Computed values

## silicon vacancy (V_Si) near the interface of SiO₂ with (110)-oriented Si₀.₇₅Ge₀.₂₅ coherently strained to silicon, 4.7 Å deep in Si₀.₇₅Ge₀.₂₅ from interface 1, site coordinated by 1 Ge and 3 Si
TASK results
remark: one site in one model; the same calculation in HSE06 missed its lab check
transition level above valence band of Si0.75Ge0.25 (0/-1): 0.48 eV
transition level above valence band of Si0.75Ge0.25 (-1/-2): 0.74 eV